tetragonal Bi₂InZn₂ [I4/mmm, tetragonal]
functional: r²SCAN+SOC
calculated band gap: 0.0 eV

rhombohedral S₃SnZn [R-3, rhombohedral]
functional: DFT-LDA
calculated band gap: 1.0 eV

trigonal BiBrPo [P3m1, trigonal], +3% strain along [11-20], no Poisson relaxation
functional: PBE0
calculated band gap: 1.7 eV

triclinic C₁₈H₁₀Cl₂ [P-1, triclinic], P = 2 GPa
functional: HSE06+D3
calculated band gap: 1.6 eV

InSe, isolated sheet
functional: GGA-PBEsol
calculated band gap: 1.7 eV

PbCaFeN2 [C2/m]
functional: HSE
calculated band gap: 0.0 eV

trigonal AgBi₂LaLi₂ [P-3m1, trigonal]
functional: optB88-vdW
remark: doubtful: so small a gap may close between the k-points
calculated band gap: 0.1 eV

tetragonal AlPt₄Ti₅ [P4/mmm, tetragonal]
functional: GGA-PBEsol
calculated band gap: 0.0 eV